First-principles data

r2SCAN+rVV10 predicts that the reaction HfCl4 → HfCl3* + Cl* at a full inhibitor layer of butanethiol (bound by BuSH → C4H9S* + ½ H2; 5.7 per nm²), less one molecule per cell, on bare Ru(0001) slab (1.57 nm² supercell) has a reacting Hf-Cl distance at the transition state of 4.36 Å, a reacting Hf-Ru distance at the transition state of 3.21 Å and a reacting Cl-Ru distance at the transition state of 2.38 Å.